First-principles data

1. Hf4Te3Se [#107]: DFT-r2SCAN (remark: doubtful: it includes the strain energy of another functional's geometry) ΔE_mix vs. P4/nmm HfTe and P4/nmm HfSe 10.77 meV per atom